DFT results

At the DFT-LDA level, SrPb4SeS4 in Imm2 (remark: doubtful: it includes the strain energy of another functional's geometry) shows a formation energy of -1.07 eV/atom. According to HSE, Mg2BeHg9S6Te6 in Cm has a formation energy of -0.40 eV/atom. According to HSE, Co3Pd2Ni3 in P3m1 (remark: doubtful: the cell isn't fully relaxed) has a formation energy of -0.04 eV/atom. According to DFT-LDA, InGa2As2Sb in Imm2 (remark: doubtful: it includes the strain energy of another functional's geometry) has a formation energy of -0.20 eV/atom. According to mBEEF, ordered Sr0.5Ca0.5Se1.5S0.5 in Aem2 has a formation energy of -1.46 eV/atom. According to GGA-PBEsol, ordered ScTa0.5Nb0.5O4 in Cm has a formation energy of -3.22 eV/atom. At the r²SCAN+SOC level, TaPd6Cu5 in Cmmm (remark: doubtful: it includes the strain energy of another functional's geometry) shows a formation energy of -0.24 eV/atom. According to PET-OMat-S+D3(BJ) (machine-learned potential), CsRbPdSe2 in Imm2 has a formation energy of -0.90 eV/atom. According to HSE, CoNiAuAgSn4 in Cm has a formation energy of -0.03 eV/atom. At the MACE-MPA-0 (machine-learned potential) level, ZnGa4As4S in R3m shows a formation energy of -0.43 eV/atom. At the r²SCAN level, UAsTe in P4/nmm shows a formation energy of -1.02 eV/atom. According to HSE06+D3(BJ), Sn4SSe7 in Cm (remark: doubtful: it includes the strain energy of another functional's geometry) has a formation energy of -0.45 eV/atom. At the DFT-LDA level, Ti4SiC2S in P-6m2 (remark: doubtful: it includes the strain energy of another functional's geometry) shows a formation energy of -1.17 eV/atom. According to GGA-PBEsol, Zr3SnO8 in Immm has a formation energy of -3.04 eV/atom. According to HSE, Ca3Au2AgIn3 in P-62m (remark: doubtful: it includes the strain energy of another functional's geometry) has a formation energy of -0.59 eV/atom. At the GGA-PBEsol level, SrNb2O6 in Pbam shows a formation energy of -2.94 eV/atom. According to r²SCAN, Ag2SiSSe2 in Cmc2_1 has a formation energy of -0.36 eV/atom. According to r²SCAN, Hf3Co4Ge2Si2 in Immm has a formation energy of -0.67 eV/atom. According to rVV10, InGeS3 in P-31m has a formation energy of -0.54 eV/atom. At the HSE level, Zr3Nb3Sn2Pb in P-62m shows a formation energy of -0.21 eV/atom. According to DFT-LDA, Sn3Se2S4 in P-1 (remark: doubtful: it includes the strain energy of another functional's geometry) has a formation energy of -0.45 eV/atom. At the r²SCAN+rVV10 level, MgAgGaSe3 in Cm shows a formation energy of -0.80 eV/atom. According to r²SCAN+D3(BJ), ordered Sc0.5In0.25Al0.25N in P4mm has a formation energy of -1.38 eV/atom. At the DFT-LDA level, Pt3TeSe5 in R3 (remark: doubtful: it includes the strain energy of another functional's geometry) shows a formation energy of -0.40 eV/atom.